* V$_{3}$SbP$_{6}$O$_{24}$ in P1: DFT-r2SCAN compression modulus 62 GPa
* AlFe$_{4}$Hf in F$\bar{4}$3m: DFT-r2SCAN compression modulus 136 GPa